Compound & Case & Functional & Remark & Binding energy (positive if bound) relative to interstitial F 1.5 Å into the amorphous SiO2 (Fermi level at the VBM of Si) [eV] \\
\hline
near-interface V_O–F complex for Al-doped HfO$_2$/SiO$_2$ on Si(001) & 0.5 Å into the amorphous SiO2 from interface 2, the first interface of SiO2 with HfO2 & HSE06 & one site in one model; includes a wider rearrangement of the stack; not checked against measurements & 1.94 \\